## monoclinic hafnium(IV) oxide (P21/c), (001)-plane biaxial strain: -1.5%
r²SCAN results
remark: doubtful
hole mass (harmonic mean over directions): 2.887 m_e
energy relative to the unstrained cell: 7.487 meV/atom